First-principles data

Cd2Mg2S3Te (Cm) | HSE06 | bulk modulus 52 GPa
Ga5InN7Sc (R3m) | PET-MAD-S 1.6 (machine-learned potential) | bulk modulus 169 GPa
Hg2MgTe6Zn3 (P3m1) | PBEsol | bulk modulus 44 GPa
Ca2Cu2GeSi (P-6m2) | r2SCAN | bulk modulus 64 GPa
Ag2LiS4Sb (I-4) | PBEsol | bulk modulus 46 GPa
CdHg3S3Te (Pmn21) | PBEsol | bulk modulus 54 GPa
Hf2N4Zr (C2/m) | SevenNet-l3i5 (machine-learned potential) | bulk modulus 175 GPa
C6PbSi5 (P-4m2) | GFN1-xTB (tight binding) | bulk modulus 186 GPa
N3RuZr2 (P-3m1) | PBEsol | bulk modulus 295 GPa
HgP2 (Pna21) | r2SCAN | bulk modulus 63 GPa
TlHSe (P-1) | PET-MAD-S 1.6+D3(BJ) (machine-learned potential) | bulk modulus 11 GPa
Ti3VC2Sb2 (P3m1) | PET-OMAD-S (machine-learned potential) | bulk modulus 150 GPa
Ca2Sb2Sr (P-3m1) | LDA | bulk modulus 35 GPa
LiPd2Pt (P4/mmm) | HSE06 | bulk modulus 145 GPa
F6GaLiSn (P312) | PET-MAD-S 1.6 (machine-learned potential) | bulk modulus 63 GPa
CdCl4Cu2 (P-42m) | GFN1-xTB (tight binding) | bulk modulus 21 GPa
AgAuCaLa (F-43m) | PBEsol | bulk modulus 62 GPa
CHfNi (P-62m) | PBEsol | bulk modulus 257 GPa
BaInN (P4/nmm) | PBEsol | bulk modulus 54 GPa
Al5TaTiZr (P4/mmm) | HSE06 | bulk modulus 123 GPa
GeMg3N (Pm-3m) | PBEsol | bulk modulus 84 GPa
Be2Hg2SSe3 (Pm) | optPBE-vdW | bulk modulus 57 GPa
Mg4GeS5 (I4) | PET-MAD-S 1.6 (machine-learned potential) | bulk modulus 73 GPa
AlBIr4Tl4 (C2/m) | PET-OMAD-S (machine-learned potential) | bulk modulus 137 GPa
Nb5TaV4 (Amm2) | PET-MAD-S 1.6 (machine-learned potential) | bulk modulus 139 GPa
Cu4S4Zr (I-42m) | MACE-MPA-0 (machine-learned potential) | bulk modulus 69 GPa
Cs2FRbTe (P4/mmm) | SevenNet-0 (machine-learned potential) | bulk modulus 15 GPa
ScWO4 (Cmmm) | PBEsol | bulk modulus 214 GPa
AlMgPt2Sr (I-4m2) | PBEsol | bulk modulus 92 GPa
cesium zirconium chloride (P-3m1) | PET-OMAD-S (machine-learned potential) | bulk modulus 13 GPa
In3Mg3Ni2Ru (P-62m) | MACE-MPA-0 (machine-learned potential) | bulk modulus 71 GPa
Ag3AlLa (Cm) | PBEsol | bulk modulus 75 GPa